Calculated properties

Calculations on monoclinic La2Hf2O7 (P21, No. 4) with r2SCAN (remark: doubtful: two programs disagree under PBEsol) yield a m_e* of 2.70 m_0.
With HSE06, we obtain for Tl2NbO3F (I4mm) a mean atomic volume of 17 Å³ per atom.
Calculations on orthorhombic V5PtC2 (Immm, No. 71) with PBEsol (remark: without LO-TO splitting) yield a highest Γ-point phonon frequency of 657 cm-1.
Calculations on tetragonal Cr2NiAg (P4/mmm, No. 123) with PBEsol yield a density ρ of 8.816 g/cm^3, an average nearest-neighbor distance ⟨d_NN⟩ of 2.539 angstrom, a unit-cell parameter a of 3.590 angstrom, a unit cell dimension c of 3.954 angstrom and an average distance from the Ag site to its 12 nearest neighbors of 2.626 angstrom.
Calculations on cubic Mn3Si (Pm-3n, No. 223) (at a pressure of 4 GPa) with PBEsol yield a unit-cell parameter a of 4.374 angstrom, a density ρ of 7.657 g/cm^3, an average nearest-neighbor distance ⟨d_NN⟩ of 2.251 angstrom, a minimum first-shell distance around Mn of 2.187 angstrom, a first-shell Mn bond distance (max.) of 2.678 angstrom and a volume change of -1.426 %. In the lab, Mn3Si (Fm-3m) at ambient pressure shows a density of 6.72 g/cm³.
Calculations on hexagonal RbInAsH (P63mc, No. 186) with HSE06 yield a mean atomic volume of 27 Å³ per atom.
Calculations on cubic LaTiO3 (Pm-3m, No. 221) (at a pressure of 4 GPa) with PBEsol+DMFT yield a largest local d moment surviving at long times in the paramagnet of 0.193 μ_B, a maximum short-time (τ = 0) d-shell moment of 1.317 μ_B and a quasiparticle mass enhancement of 1.322.
Calculations on GaAl4BP6 (P3m1) with PET-OMAD-S (machine-learned potential) yield a compression modulus of 88 GPa.